{"formula": "NbCuSi", "sg": "P4/nmm, #129", "xc": "r2SCAN", "Drude lifetime of the electrons at 300 K in r2SCAN, with any correction for spin-orbit coupling [fs]": 42.1, "phonon-limited resistivity at 77 K by Ziman's formula in r2SCAN, with any correction for spin-orbit coupling [μΩ cm]": 2.22, "plasma energy in r2SCAN, with any correction for spin-orbit coupling [eV]": 2.43, "rise of the phonon-limited resistivity with temperature at 300 K in r2SCAN, with any correction for spin-orbit coupling [% per K]": 0.391, "ratio of the highest to the lowest resistivity by direction": 1.15, "phonon-limited resistivity at 300 K along the best direction [μΩ cm]": 17.98}